When Si_{Al}-Ca_{La} in rhombohedral LaAlO₃ (R3̄c, No. 167) is calculated with HSE06 (remark: shallow levels aren't counted), the highest stable charge is 1 e and the lowest stable charge is 0 e. We ran HSE06 on La_{Al}-Cl_{O} in alpha-Al₂O₃ (R3̄c, No. 167) (remark: shallow levels aren't counted) and found that its highest stable charge is 2 e. We ran HSE06 on O_{N}-C_{N} in Si₂N₂O (Cmc2₁, No. 36) (remark: shallow levels aren't counted) and found that its highest stable charge is 1 e and its lowest stable charge is -2 e. When v_{Ge}-v_{Ge} in diamond-cubic Ge (Fd3̄m, No. 227) is calculated with HSE06 (remark: shallow levels aren't counted), the highest stable charge is 0 e. When Sr_{Zr}-Cl_{O} in monoclinic ZrO₂ is calculated with HSE06 (remark: shallow levels aren't counted), the highest stable charge is 4 e and the lowest stable charge is -2 e. We ran HSE06 on Ge_{C}-As_{C} in cubic diamond (C) (remark: shallow levels aren't counted) and found that its highest stable charge is 1 e.